Computed values

According to optB88-vdW, Ca₂Rh₃Pt (space group R-3m) (7.5 GPa) has a volume of 17.3 Å³/atom.
At the r²SCAN level, KNaTlPO₄ (space group I-4) (remark: doubtful) shows a hole mass (harmonic mean over directions) of 1.409 m_e.
At the PET-OMAD-S (machine-learned potential) level, BaVO3 (space group Cmmm) shows a shear modulus (Hill average) of 110.2 GPa, a Young's modulus (Hill average) of 276.4 GPa, a Poisson's ratio (Hill average) of 0.254, a longitudinal speed of sound in a polycrystal of 7.107 km/s, a transverse speed of sound in a polycrystal of 4.082 km/s and an elastic Debye temperature of 591.8 K.
At the N12 level, CoAg4Al3 (space group R3m) (spins alternating (0001) planes) (remark: doubtful: it includes the strain energy of another functional's geometry) shows an energy relative to the ferromagnetic start of 11.54 meV per Co atom.
According to MACE-MPA-0 (machine-learned potential), Ag2AlGaGeO6 (space group C2) has a formation energy of -1.72 eV/atom.
At the r²SCAN level, Sc₂Ga₄AlInO₁₂ (space group C2) (uniaxially strained by -1% along [100]) shows a volume of 11.4 Å³/atom.
According to MACE-MPA-0 (machine-learned potential), In₅Zn (space group Pmma) has a shear modulus (Hill average) of 2.17 GPa, a Young's modulus (Hill average) of 6.36 GPa, a Poisson's ratio (Hill average) of 0.468, a longitudinal speed of sound in a polycrystal of 2.280 km/s, a transverse speed of sound in a polycrystal of 0.560 km/s and an elastic Debye temperature of 64.60 K.
According to PBEsol+SOC, CuInSe₂ (space group R-3m) ((0001) plane strained biaxially by +3%) has a calculated band gap of 0.00 eV. When unstrained CuInSe2 (chalcopyrite, I-42d) is measured, the band gap is 1.02 eV (300 K).
At the r²SCAN level, LaAgIn₂Al (space group I-4m2) shows a volume of 24.2 Å³/atom.
According to r²SCAN, LaYSbBi (space group R3m) (uniaxially strained by +1% along [11-20]) has a volume of 33.5 Å³/atom.
At the HSE level, KGeBiI₆ (space group P312) shows a calculated band gap of 3.00 eV.
At the MN12-L level, HgF (space group P6₃mc) shows a density of states within about 0.2 eV of the Fermi level of 0.264 states/eV per atom and a mean Fermi velocity of 7.264 10⁵ m/s.
According to r²SCAN, Ni₄GeSi₃ (space group P4mm) has a lowest optical phonon at the zone centre (negative if imaginary) of 70.43 cm⁻¹.
At the rVV10 level, C₄H₄TlI₃N₂ (space group P-1) (uniaxially strained by +0.75% along [010]) (remark: doubtful) shows a hole mass (harmonic mean over directions) of 2.991 m_e.
At the r²SCAN+rVV10 level, CdGeI₄ (space group C2/m) (2 GPa) shows a lattice constant a of 15.06 Å, a lattice constant b of 4.163 Å, a lattice constant c of 7.164 Å, a density of 5.804 g/cm³, a mean distance to the nearest neighbour of 2.964 Å and a shortest distance from I to its first shell of neighbours of 2.962 Å.
According to GGA-PBEsol, Ag5Au2 (space group I4/mmm) (-1% biaxial strain in the (100) plane) (remark: doubtful: the k-mesh, or the interpolation on it, may be too coarse) has a density of states within about 0.2 eV of the Fermi level of 0.243 states/eV per atom.